At the r2SCAN level, ordered FeCu2Se0.5S1.5 (Cm, monoclinic) shows a mean distance between the copper site and the 10 closest atoms of 2.658 Å. According to r2SCAN, CuGaY (C2/m, monoclinic) has a mean distance between the copper site and the 10 closest atoms of 2.879 Å. At the PBEsol level, AgAuCu5In5 (Cm, monoclinic) shows a mean distance between the copper site and the 10 closest atoms of 2.670 Å.